{"formula": "pyrochlore Lu₂O₇Zr₂", "sg": "Fd3̄m", "xc": "SevenNet-l3i5 (machine-learned potential)", "heat of formation [eV/atom]": -3.40}
{"formula": "LaCoAl5", "sg": "P4/mmm", "xc": "HSE06", "heat of formation [eV/atom]": -0.35}
{"formula": "Na₂YbCl₄ (sodium ytterbium chloride)", "sg": "I4/mmm", "xc": "PBEsol", "heat of formation [eV/atom]": -1.91}
{"formula": "MgMoIr2", "sg": "P4/mmm", "xc": "TM", "heat of formation [eV/atom]": -0.29}
{"formula": "ZrMoS₄ (zirconium molybdenum sulfide)", "sg": "R3m", "xc": "MS0", "remark": "doubtful: it includes the strain energy of another functional's geometry", "heat of formation [eV/atom]": -1.05}
{"formula": "ZnNbF₆ (zinc niobium fluoride)", "sg": "P312", "xc": "RPA@r2SCAN", "remark": "doubtful: a missing or small moment may come from starting with too little spin, or none", "heat of formation [eV/atom]": -2.84}
{"formula": "Cu₂S₃SeSi", "sg": "P1", "xc": "PBEsol", "heat of formation [eV/atom]": -0.34}
{"formula": "Y₂In₃Ga₃N₈ (yttrium indium gallium nitride)", "sg": "P3m1", "xc": "SCAN", "remark": "doubtful: it includes the strain energy of another functional's geometry", "heat of formation [eV/atom]": -0.60}
{"formula": "Ba₂BrH₃", "sg": "P3̄m1", "xc": "PET-OMat-S (machine-learned potential)", "heat of formation [eV/atom]": -1.02}
{"formula": "Cd₃ZnS₄ (cadmium zinc sulfide)", "sg": "P4̄3m", "xc": "r2SCAN", "heat of formation [eV/atom]": -0.86}
{"formula": "TaNbSi (tantalum niobium silicide)", "sg": "Fmmm", "xc": "optB88-vdW", "heat of formation [eV/atom]": -0.46}
{"formula": "Pt₂AuZn₃ intermetallic", "sg": "P4/mmm", "xc": "HSE06", "heat of formation [eV/atom]": -0.56}
{"formula": "Sc₆CuAuIn₄ intermetallic", "sg": "I4/mmm", "xc": "LDA", "remark": "doubtful: it includes the strain energy of another functional's geometry", "heat of formation [eV/atom]": -0.52}
{"formula": "SrAuH₃ (strontium gold hydride)", "sg": "R3m", "xc": "r2SCAN", "heat of formation [eV/atom]": -0.39}
{"formula": "PtRuCuAl₃ intermetallic", "sg": "Pmm2", "xc": "vdW-DF-cx", "heat of formation [eV/atom]": -0.21}
{"formula": "La₂ZnSi (lanthanum zinc silicide)", "sg": "Fm3̄m", "xc": "r2SCAN+D3(BJ)", "heat of formation [eV/atom]": -0.50}
{"formula": "AuGa₅ intermetallic", "sg": "P6̄2m", "xc": "HSE06", "remark": "doubtful: it relaxed to a cell whose proportions differ from the given one's by over 8%", "heat of formation [eV/atom]": 0.03}
{"formula": "YTi₂ intermetallic", "sg": "R3̄m", "xc": "r2SCAN", "heat of formation [eV/atom]": 0.28}
{"formula": "Ca₃S₄Sb₂Te₂", "sg": "R3̄m", "xc": "SCAN+rVV10", "remark": "doubtful: it includes the strain energy of another functional's geometry", "heat of formation [eV/atom]": -1.42}
{"formula": "CsLiCdO₂ (cesium lithium cadmium oxide)", "sg": "P3m1", "xc": "r2SCAN", "heat of formation [eV/atom]": -1.41}
{"formula": "Pb6STe5", "sg": "C2/m", "xc": "HSE06", "remark": "doubtful: it includes the strain energy of another functional's geometry", "heat of formation [eV/atom]": -0.46}
{"formula": "Hf₂S₄Se₂Zr", "sg": "P3m1", "xc": "HSE06+D3(BJ)", "heat of formation [eV/atom]": -1.75}
{"formula": "half-Heusler AsHfRh", "xc": "RPA@r2SCAN", "heat of formation [eV/atom]": -1.01}
{"formula": "GePRu₂Sr", "sg": "I4mm", "xc": "r2SCAN", "heat of formation [eV/atom]": -0.81}